First-principles data

Formula, Case, Functional, Remark, ΔBE(Al 2p3/2) vs. the substrate peak [eV]
hydroxylated α-Al2O3(0001) termination with 15.3 μ-OH/nm², "surface Al atom (bonded to 5 O; 1.4 Å below the adsorbate-free surface's top heavy atom) beside intact adsorbed TaCl5, coverage 0.73 per nm²", PBEsol ΔSCF on r²SCAN+rVV10 geometries, "its lab check passed, but had no case like this; a bond of the surface opens", 0.45